Calculated properties

Zn2BeN2 (space group P63/mmc); DFT-r2SCAN; bulk modulus 168 GPa
YFe2B2 (space group I4/mmm), (116) surface; DFT-PBEsol; work function 3.7 eV
FePd6Au (space group #123); DFT-r2SCAN; bulk modulus 179 GPa
Sr2FeAuS4 (space group #2); DFT-r2SCAN; volume 27 Å³ per atom
VTe2 (space group #12), double counting: fixed, kelvin: 600; PBEsol+DMFT at 600 K with a fixed double counting, paramagnetic; paramagnet's gap by DMFT 0.0 eV; mass enhancement by DMFT 2.20; electronic heat capacity coefficient γ by DMFT, per formula unit 19.7 mJ/(mol K²); paramagnet's largest lasting local moment along one axis by DMFT 1.10 μB; largest instantaneous local moment along one axis by DMFT 2.19 μB
CrSnSeO4 (space group #2); r²SCAN+U+rVV10; calculated least direct gap 1.83 eV
PtZr2O6 (space group P42/mnm); DFT-HSE06; calculated least direct gap 3.13 eV; density 7.22 g/cm³; energy above competing phases 77 meV/atom
MgV4O5 (space group #12); r²SCAN+U; shear modulus 82 GPa; Young's modulus 206 GPa
YCrNbO7 (space group #14); r²SCAN+rVV10; density 3.90 g/cm³; energy above competing phases 32 meV/atom; cohesive energy 6.26 eV/atom
AuSb4P5 (space group P-1); r²SCAN+rVV10; net moment 0.0 μB per atom
Al2TiS4 (space group #122); r²SCAN+rVV10; net moment 0.0 μB per atom
LiCa2Mn2P3 (space group #194); DFT-r2SCAN; shear modulus 40 GPa; Young's modulus 97 GPa
(121) Sr2Bi2O7 surface (space group #74); DFT-r2SCAN (remark: may be polar); surface energy 1.0 J/m²
MnScAlSe4 (space group P3m1); r²SCAN+rVV10; density 4.34 g/cm³; energy above competing phases 73 meV/atom; cohesive energy 4.44 eV/atom; states at Fermi level 0.15 per eV per atom
BiIn3Te6 (space group #11); DFT-r2SCAN; energy of formation -0.4 eV per atom
CuNi2Te4 (space group #227); DFT-r2SCAN; energy of formation -0.2 eV per atom
SO2F2 (space group Fmm2); derived from diffusion Monte Carlo on cohesion (with LDA's fixed nodes) and from the RPA on formation and cohesion (on r²SCAN's orbitals); shortfall of the RPA's cohesive energy 0.29 eV per atom
PrZn3MnN4 (space group #11); DFT-r2SCAN; volume 13 Å³ per atom
ZrRuP2 (space group #71); r²SCAN+rVV10; energy of formation -0.9 eV per atom
Y2FeS5 (space group #14); r²SCAN+rVV10; net moment 0.0 μB per atom
Hf4Zr3N (space group #6); DFT-r2SCAN; volume 20 Å³ per atom
Fe2TiO4 (space group #13); r²SCAN+U; density 4.74 g/cm³; energy above competing phases 83 meV/atom [measured: Fe2TiO4 (ulvospinel, Fd-3m): density = 4.777 g/cm³]
Ba3Mo2O8 (space group #5); r²SCAN+U; shear modulus 25 GPa; Young's modulus 65 GPa
Hf2IrAuGe2 (space group #11); DFT-r2SCAN; bulk modulus 176 GPa
NbMn6Al6Si8 (space group #5); DFT-r2SCAN; bulk modulus 121 GPa
Ti15FeC16 (space group #229); DFT-r2SCAN; bulk modulus 258 GPa
InGaS (space group #129); r²SCAN+rVV10; energy of formation -0.3 eV per atom
Mn2Au (space group #139); OFR2; energy of formation -0.1 eV per atom
Hf3W6Si10O35 (space group C2); r²SCAN+U; bulk modulus 162 GPa
GaBAs2 (space group #122); AFQMC on cohesion (against r²SCAN); correction by AFQMC to the cohesive energy 0.03 eV per atom
NaTcO(AsO4) (space group #33), (001)-oriented surface; DFT-r2SCAN; surface energy 0.7 J/m²
TiGeF6 (space group R-3), start: r²SCAN; derived from DFT (r²SCAN); band gap of the r2SCAN run from which G0W0 starts 4.04 eV